Relaxed structures from a DFT study of C on O's site next to Nb on Zr's site in ZrO2 (P21/c); on the O site with 4 Zr at a mean 2.21 Å

They can include metastable forms, forms that only their symmetry keeps from distorting, and reference structures, such as a clean host or a free molecule. Many lattices were held, and may come from another functional. Learned potentials proposed many of the starting structures, and made any amorphous part.

A supercell with the defect (1 C, 1 Nb, 95 O and 47 Zr atoms, charge -2, net moment 1 μB), relaxed in HSE06:
144
Lattice="-4.2917 -10.4497 -5.2508 4.2917 -10.4497 5.2508 -11.1685 5.2249 5.2802" pbc="T T T"
Zr -3.374 -10.229 -3.718
O -4.955 -9.103 -2.748
O -4.506 -11.795 -2.494
O -4.489 -6.568 -2.496
O -2.614 -14.774 -1.838
O -7.775 -9.592 -1.836
O -2.633 -9.549 -1.82
O -2.623 -4.327 -1.825
Zr -6.085 -10.663 -1.519
Zr -6.063 -5.457 -1.518
Zr -3.811 -13.278 -1.098
Zr -3.821 -8.06 -1.089
Zr -9.017 -7.988 -1.056
O -2.1 -17.392 -0.802
O -7.255 -12.18 -0.775
O -2.112 -12.157 -0.775
O -7.196 -6.983 -0.811
O -12.486 -6.893 -0.761
O -2.102 -6.941 -0.788
O -0.23 -19.626 -0.129
O -5.374 -14.41 -0.123
O -0.229 -14.399 -0.126
O -10.541 -9.227 -0.096
O -5.359 -9.195 -0.114
O -0.227 -9.175 -0.115
O -5.38 -3.964 -0.116
O -0.25 -3.952 -0.128
O -10.594 -3.841 -0.126
O -4.927 -11.728 0.144
O -4.908 -6.495 0.142
C -9.996 -6.438 0.141
O -3.044 -13.957 0.787
O -8.15 -8.801 0.791
O -3.041 -8.733 0.806
O -13.37 -3.492 0.833
O -8.217 -3.526 0.785
O -3.055 -3.51 0.8
Zr -1.335 -18.066 1.099
Zr -6.488 -12.844 1.12
Zr -1.342 -12.837 1.107
Zr -11.576 -7.55 1.094
Zr -6.514 -7.606 1.112
Zr -1.329 -7.612 1.098
Zr -11.624 -2.397 1.127
Zr -6.529 -2.41 1.108
Zr -1.339 -2.391 1.103
Zr -4.243 -15.46 1.523
Zr 0.912 -15.451 1.528
Zr -9.392 -10.22 1.536
Zr -4.248 -10.226 1.537
Zr 0.905 -10.225 1.527
Nb -9.461 -5.05 1.51
Zr -4.253 -5.006 1.537
Zr 0.925 -4.987 1.507
Zr -4.249 0.227 1.557
O -2.517 -16.562 1.82
O -2.536 -11.346 1.85
O -2.53 -6.117 1.834
O -7.694 -0.901 1.847
O -2.539 -0.906 1.83
O -7.693 -11.375 1.868
O -12.865 -6.12 1.891
O -7.677 -6.124 1.856
O -5.787 -14.33 2.507
O -0.65 -14.325 2.505
O -10.938 -9.104 2.536
O -5.802 -9.104 2.518
O -0.659 -9.107 2.509
O -11 -3.873 2.548
O -5.814 -3.884 2.518
O -0.653 -3.883 2.501
O -5.835 1.344 2.514
O -5.33 -17.017 2.672
O -0.203 -6.576 2.74
O -10.512 -11.798 2.775
O -5.356 -11.789 2.768
O -0.209 -11.789 2.765
O -5.347 -6.564 2.769
O -10.513 -6.55 2.826
O -5.364 -1.351 2.77
O -10.504 -1.342 2.769
O -8.656 -14.766 3.445
O -3.459 -14.776 3.403
O 1.671 -9.556 3.419
O -8.616 -9.539 3.431
O -3.477 -9.55 3.431
O -3.476 -4.328 3.423
O -8.628 0.896 3.429
O -8.659 -4.361 3.455
Zr -12.067 -10.665 3.744
Zr -6.921 -10.675 3.749
Zr -1.77 -10.674 3.746
Zr -12.073 -5.44 3.75
Zr -6.944 -5.45 3.73
Zr -1.762 -5.448 3.721
Zr -6.914 -0.223 3.747
Zr -6.866 -15.906 3.789
Zr -12.074 -0.222 3.75
Zr -9.819 -13.29 4.176
Zr -4.677 -13.304 4.171
Zr 0.469 -13.283 4.163
Zr -9.832 -8.06 4.169
Zr -4.682 -8.054 4.164
Zr 0.478 -8.058 4.152
Zr -9.825 -2.853 4.156
Zr -4.681 -2.842 4.17
Zr -9.814 2.39 4.191
O -2.97 -12.165 4.471
O 2.179 -12.165 4.459
O -8.138 -12.133 4.499
O -8.121 -6.944 4.493
O -2.965 -6.935 4.464
O -8.111 -1.728 4.473
O -6.247 -9.167 5.144
O -1.085 -9.18 5.135
O -6.241 -3.961 5.146
O -0.626 -6.493 5.346
O -10.951 -11.706 5.407
O -5.785 -11.689 5.393
O -0.647 -11.725 5.391
O -10.95 -6.492 5.424
O -5.789 -6.498 5.398
O -10.937 -1.263 5.394
O -5.778 -1.292 5.399
O -10.961 3.962 5.41
O -3.911 -8.737 6.048
O 1.241 -8.729 6.045
O -9.07 1.692 6.042
O -9.066 -8.735 6.071
O -9.069 -3.508 6.071
O -3.901 -3.528 6.055
Zr -7.352 -7.612 6.376
Zr -2.197 -7.607 6.36
Zr -7.349 -2.398 6.373
Zr -5.106 -10.22 6.793
Zr -5.092 -5.012 6.817
O -8.55 -11.336 7.119
O -3.409 -6.151 7.111
O -8.561 -6.124 7.114
O -8.543 -0.899 7.107
O -6.674 -9.11 7.772
O -6.689 -3.887 7.771
O -6.239 -6.569 8.023
Zr -7.783 -5.448 9.006
